We ran r2SCAN+rVV10 on trigonal CrGa2Te4 [P-3m1] and found that its bulk modulus is 32 GPa.